| Crystal | System | Method | Remark | Result |
|---|---|---|---|---|
| amorphous ternary oxide containing indium and zinc in a mole ratio of 1 to 2 | Zn atom (bonded to 5 O at 1.98 to 2.21 Å), melt-quench model no. 6, without defects | r²SCAN with semicore states | such values missed their lab check; a learned potential made the glass | quadrupole coupling C_Q of ⁶⁷Zn 12.3 MHz |
| beta-Ga2O3 | fluorine dopant on an oxygen site next to a zinc dopant on a gallium site, charge +1, spin 1/2, on the Ga site with 4 O at a mean 1.84 Å and the O site with 3 Ga at a mean 1.91 Å, about C1 symmetry, nucleus: Ga with 4 O at 1.82 to 1.88 Å, 3.21 Å from the atom with the most spin | HSE06 | the isotropic part lacks core polarization | isotropic ⁶⁹Ga hyperfine coupling a -29.9 MHz; axial ⁶⁹Ga hyperfine coupling b (A∥ = a + 2b) 0.59 MHz |